Calculated properties

oxygen-deficient antipolar Pbca ZrO$_2$ with cation fractions of 6.25% Y and 6.25% Sc compensated by vacancies at 3.12% of the oxygen positions, stress-free, one quasi-random Zr28Y2Sc2O62 cell by r2SCAN+rVV10 -> O effective coordination number 3.4, mean bond length around O 2.147 Å
layered hexagonal (held flat) GaN with Sc on 8.33% of the cation sites, clamped to the wurtzite phase's (0001) plane at 0% biaxial strain, one quasi-random Ga44Sc4N48 cell by r2SCAN+rVV10 (remark: not checked against measurements) -> unit-cell edge length a 3.205 Å, unit-cell edge c 5.017 Å
glassy InGaZnO$_4$, O atom (neighbours Ga at 1.85 Å (which has 4 O), In at 2.13 Å (5 O), In at 2.22 Å (6 O)), defect-free, quenched sample 1, rearranged to a lower form, 1 eV broadening, energy scale calibrated to ZnO's measured peak by r2SCAN with a full core hole (remark: such values missed their lab check; a learned potential made the glass) -> O K-edge XANES onset energy at σ = 0.25 Mb 531.49 eV, O K-edge XAS centroid (528–548 eV) 538.37 eV, O K-edge NEXAFS peak position (1st of 3) 533.1 eV, O K-edge NEXAFS peak energy (2nd peak out of 3) 535.8 eV, energy of the 3rd of 3 absorption maxima at the oxygen K edge 539.5 eV
Si$_{0.5}$Ge$_{0.5}$(100) with all dimers as OH–Si–Ge–H, alternating in orientation along the row, surface Si atom (bonded to Si and Ge, and to 2 O of the adsorbate; 2.5 Å below the adsorbate-free surface's top heavy atom) beside reacted O3 (split into 3 × O (on Si)), coverage 0.82 per nm² by r2SCAN+rVV10 (remark: one random arrangement of the alloy; other products may be lower) -> Si-Si bond distance 2.32 Å, Si-Ge bond distance 2.33 Å, closest Si–O contact distance to the adsorbate 1.61 Å, longest Si–O bond length to the adsorbate 1.64 Å
non-polar orthorhombic (Pbcn) Hf0.5Zr0.5O2 with S on 3.12% of the anion sites, stress-free, one quasi-random Hf16Zr16O62S2 cell by PBEsol (remark: not checked against measurements) -> energy above the polar orthorhombic phase (Pca2_1) 53.1 meV per formula unit
oxygen interstitial defect in a-In-Zn-O, In/Zn = 1/1, at a site where it rests at charge 0 as a peroxide ion, with O bonded to Zn at 1.97 Å, In at 2.33 Å, In at 2.40 Å, and O bonded to In at 2.17 Å, Zn at 2.35 Å, In at 2.38 Å by r2SCAN (remark: a learned potential made the glass; not checked against measurements, and a related check on crystals missed; one site in one model) -> transition level ε(0/-2) measured from the VBM 0.56 eV
reaction Co(iPr-amd)2* → Co(iPr-amd)* + iPr-amd* on Si-terminated CoSi2(111), iPr-amd: N,N'-diisopropylacetamidinate by optB88-vdW//rev-vdW-DF2 (remark: this method puts whole depositions too far uphill) -> reaction energy E$_{rxn}$, non-interacting separate adsorbates -2.43 eV
HfO$_2$($\bar{1}$11) (monoclinic, hydroxylated, 2.3 terminal OH nm⁻² + 2.3 bridging OH nm⁻²), N atom (bonded to 2 C and Si; one of 2 alike) of intact adsorbed SiH(NMe2)3, coverage 0.76 per nm² by PBEsol ΔSCF on r2SCAN+rVV10 geometries (remark: its lab check passed, but had no case like this) -> N 1s binding energy (referenced to the vacuum level of the adsorbate-free surface, calibrated to one measured line) 403.92 eV